Computed values

Q: What does r2SCAN+rVV10 give for LiZnSbO4 in Imma?
A: The compression modulus is 133 GPa.

Q: What does r²SCAN give for LaIrZn2 in Cmcm?
A: The compression modulus is 77 GPa.